First-principles data

GGA-PBEsol run on L11 NiCu in R-3m, neutral Ni-on-Cu antisite, 32-atom cell (remark: doubtful) finished: average DOS within approximately ±0.4 eV of the Fermi level = 0.979 states/eV per atom
LDA (VWN) run on trigonal Ta6CN2 in P312, #149 finished: average DOS within approximately ±0.4 eV of the Fermi level = 0.309 states/eV per atom
GGA-PBEsol run on trigonal Co2NiSi6 in P-3m1, #164, In_Si center (next to 1 Co and 3 Ni), 1 out of 24 finished: average DOS within approximately ±0.4 eV of the Fermi level = 0.254 states/eV per atom
MS2 run on tetragonal ReMoO6 in P4mm, #99, F_O center (next to 2 Re), 16.7% F doping finished: average DOS within approximately ±0.4 eV of the Fermi level = 0.293 states/eV per atom